Calculated properties

[r²SCAN+rVV10] tetragonal ordered Hg₀.₂Zn₀.₈Se (I4̄): net magnetic moment = 0.0 μB/atom
[DFT (r2SCAN)] Li3PdCu3 (I4mm): net magnetic moment = 0.0 μB/atom
[hybrid DFT (HSE06)] monoclinic Li₁₆Fe₈B₇CO₃₂ (C2) (remark: the magnetic order is undecided): net magnetic moment = 0.0 μB/atom
[r²SCAN+rVV10] monoclinic K₂Zn₃SnP₄ (Cm): net magnetic moment = 0.0 μB/atom
[DFT (r2SCAN)] Zr6MnTe2 (P-62m): net magnetic moment = 0.3 μB/atom
[hybrid DFT (HSE06)] CuAu-ordered CuInTe₂ (P4̄m2): net magnetic moment = 0.0 μB/atom
[r²SCAN+rVV10] orthorhombic Li₃PS₄ (Pmn2₁): net magnetic moment = 0.0 μB/atom
[r²SCAN+rVV10] orthorhombic SrCa₂P₂ (Pnma): net magnetic moment = 0.0 μB/atom
[DFT (r2SCAN)] tetragonal Bi₂ZnO₄ (P4/ncc): net magnetic moment = 0.0 μB/atom
[DFT (r2SCAN)] orthorhombic CaPrAlO₄ (Cmcm) (remark: 4f moments left out): net magnetic moment = 0.0 μB/atom
[r²SCANh] triclinic Y₁₇Zr₆TiO₃₆ (P1) (remark: the magnetic order is undecided): net magnetic moment = 0.0 μB/atom
[r²SCAN+rVV10] rock-salt LaS (Fm-3m): net magnetic moment = 0.0 μB/atom
[vdW-DF-cx] Ba2CuZn (P63/mmc): net magnetic moment = 0.0 μB/atom
[DFT (r2SCAN)] shortite Na₂Ca₂(CO₃)₃: net magnetic moment = 0.0 μB/atom
[DFT (r2SCAN)] SnGe2O6 (P42/mnm): net magnetic moment = 0.0 μB/atom
[DFT (r2SCAN)] orthorhombic ZrFe₅Si₃ (Pnma): net magnetic moment = 0.4 μB/atom
[DFT (r2SCAN)] tetragonal CuMg₂AlSe₄ (I4̄2m): net magnetic moment = 0.0 μB/atom
[DFT (r2SCAN)] cubic Zr₂TcIn (Fm3̄m): net magnetic moment = 0.0 μB/atom
[DFT (r2SCAN)] monoclinic HfZr₄N (C2/c): net magnetic moment = 0.0 μB/atom
[DFT (r2SCAN)] monoclinic Mg₂ZnTe₃ (Cc): net magnetic moment = 0.0 μB/atom
[r²SCAN+rVV10] CaGeF6 (Fm-3m): net magnetic moment = 0.0 μB/atom
[DFT (r2SCAN)] orthorhombic SrLaGa₃O₇ (Cmm2): net magnetic moment = 0.0 μB/atom
[DFT (r2SCAN)] Mg3MnNi8 (R3m) (remark: the magnetic order is undecided): net magnetic moment = 0.6 μB/atom
[hybrid DFT (HSE06)] Sm2Bi2Ti3O12 (I4/mmm) (remark: 4f moments left out): net magnetic moment = 0.0 μB/atom
[DFT (r2SCAN)] Sc3Sb2S (Immm): net magnetic moment = 0.0 μB/atom
[DFT (r2SCAN)] orthorhombic Ba₂Ta₂O₇ (Imma): net magnetic moment = 0.0 μB/atom
[r²SCAN+rVV10] monoclinic Li₂ZnGeO₄ (Pc): net magnetic moment = 0.0 μB/atom
[rev-vdW-DF2] rhombohedral SbAs (R3m): net magnetic moment = 0.0 μB/atom
[DFT (r2SCAN)] monoclinic CaPr₇Nb₈O₃₂ (C2) (remark: 4f moments left out; the magnetic order is undecided): net magnetic moment = 0.0 μB/atom
[r²SCANh] BiMg4Ga7Sn4N16 (I-4): net magnetic moment = 0.0 μB/atom
[DFT (r2SCAN)] rhombohedral SrY₂O (R3̄m): net magnetic moment = 0.0 μB/atom
[DFT (r2SCAN)] tetragonal HfAg (P4/nmm): net magnetic moment = 0.0 μB/atom